When the lithium magnesium hafnium nitride LiMgHf$_3$N$_4$ (#160) is calculated with r2SCAN, the net spin moment is 0.00 μB per atom.

We ran r2SCAN on Na8GdGa4AlGe6O24(BH4)2 (P-4) (remark: the magnetic order is undecided) and found that its net spin moment is 0.13 μB per atom.

When the manganese titanium tin oxide Mn$_2$Ti$_3$SnO$_{12}$ (#113) is calculated with r2SCAN, the net spin moment is 0.00 μB per atom.

We ran r2SCAN on AgBi$_8$Sc$_7$B$_{16}$O$_{48}$ (#2) and found that its net spin moment is 0.00 μB per atom.

We ran r2SCANh on Y$_2$KPS$_2$ (#164) and found that its net spin moment is 0.00 μB per atom.

We ran r2SCAN on the hafnium aluminum carbide HfAl$_4$C$_4$ (#186) and found that its net spin moment is 0.00 μB per atom.

When AlIr2O6 (C2/m) is calculated with r2SCAN (remark: the magnetic order is undecided), the net spin moment is 0.01 μB per atom.

When VSn$_3$Mg$_7$LiO$_{16}$ (#3) is calculated with r2SCAN, the net spin moment is 0.00 μB per atom.